Calculated properties

According to r2SCAN+rVV10, coloradoite (mercury telluride) (uniaxial strain ∥ [111]: +2%) has an energy relative to the unstrained cell of 2.194 meV/atom and a uniaxial stress, positive in tension of 1.036 GPa.

According to HSE, trigonal GeSi5C5Sn in No. 156 (at p = 5 GPa) has a volume of 12 Å³/atom.